First-principles data

DFT-LDA run on Ag11CuSn4 intermetallic in Pmm2, +2.4% (001) biaxial strain, out-of-plane dimension fixed (remark: doubtful: the k-mesh, or the interpolation on it, may be too coarse) finished: DOS within ~0.4 eV of EF = 0.260 states/eV per atom
DFT (PBEsol) run on kappa-Fe3AlC in Pm-3m, ε = +1.5% along [001], all other strain components zero finished: DOS within ~0.2 eV of EF = 0.971 states/eV per atom, spin polarization around the Fermi energy = -55.85 %, largest on-site spin moment = 1.080 μB, strain-induced change in total energy = 3.147 meV/atom, uniaxial normal stress (compression negative) = 6.863 GPa
PET-OMat-S (machine-learned potential) run on Br1 Cu2 Sb1 in P3m1 finished: lowest zone-center optical phonon frequency (negative if imaginary) = 38.96 cm^-1
DFT (PBE) run on Mn3InN (manganese indium nitride) in Pm-3m (remark: doubtful) finished: DOS at EF = 0.994 states/eV per atom
PET-OMat-S (machine-learned potential) run on Sb2Te in Cmce, at 6 GPa finished: cell volume per atom = 27.4 A^3/atom
DFT (PBEsol) run on rutile tin dioxide in P42/mnm, uniaxial [001] strain of +1.5% finished: average transverse strain = -0.545 %
DFT (PBE) run on C1 Mg2 Na2 S1 in P4mm (remark: doubtful: it includes the strain energy of another functional's geometry) finished: enthalpy of formation = -0.24 eV per atom
WC run on BAs (boron arsenide) in Fm-3m finished: enthalpy of formation = 0.84 eV per atom
DFT (PBEsol) run on Au3In5Sn3Sb (gold indium tin antimonide) in Amm2 finished: DOS within ~0.4 eV of EF = 0.428 states/eV per atom
optB88-vdW run on cubic rhenium trioxide finished: lowest zone-center optical phonon frequency (negative if imaginary) = 364.2 cm^-1
DFT (PBE) run on tetragonal pentatantalum trisilicide finished: enthalpy of formation = -0.61 eV per atom [lab value: formation enthalpy = -76 kcal/mol (298 K)]
PBE+U run on MgVCrO4 (magnesium vanadium chromium oxide) in C2/c finished: largest on-site spin moment = 2.920 μB
DFT-LDA run on Ti3V3C4 in P3m1 finished: cell length a = 2.962 Å, lattice constant c = 14.22 Å, ρ_calc = 5.296 g/cm³, avg. NN distance rNN = 2.019 Å
DFT (PBE) run on AuAg2Bi2 intermetallic in Cmce, P = 0.5 GPa finished: DOS within ~0.2 eV of EF = 0.427 states/eV per atom
MACE-MPA-0 (machine-learned potential) run on ordered Cs0.5Rb1.5Se3 in Cm, under biaxial strain of -4.5% in the (001) plane (remark: doubtful: it relaxed to a cell whose proportions differ from the given one's by over 8%) finished: cell volume per atom = 36.5 A^3/atom
PBE0@PBE run on ZrI4 (zirconium tetraiodide) in C2/c finished: theoretical min. direct gap = 3.591 eV